MgMn5O7F [R3m] by r2SCAN+U shifted to the HSE06 gap → zero-frequency electronic refractive index 2.08, optical permittivity ε_opt 4.34, index of refraction at 589 nm 2.22, birefringence in the long-wavelength limit 0.093, birefringence value (Δn) at λ = 589 nm 0.127, direct-transition absorption onset at α = 1 × 10⁴ cm⁻¹ 2.52 eV
K₂Al₂H₂O₃ [#12] by r2SCAN shifted to the HSE06 gap → zero-frequency electronic refractive index 1.57, optical permittivity ε_opt 2.45, index of refraction at 589 nm 1.58, birefringence in the long-wavelength limit 0.024, birefringence value (Δn) at λ = 589 nm 0.026, νd 46
C₁₅H₁₅Br₂NO₄ [#2] by r2SCAN+rVV10 shifted to the HSE06 gap → zero-frequency electronic refractive index 1.74, optical permittivity ε_opt 3.04, index of refraction at 589 nm 1.79, birefringence in the long-wavelength limit 0.364, birefringence value (Δn) at λ = 589 nm 0.419, νd 20
C14H10Cl2O2 [P-1] by r2SCAN+rVV10 shifted to the HSE06 gap → zero-frequency electronic refractive index 1.82, optical permittivity ε_opt 3.31, index of refraction at 589 nm 1.87, birefringence in the long-wavelength limit 0.354, birefringence value (Δn) at λ = 589 nm 0.393, νd 23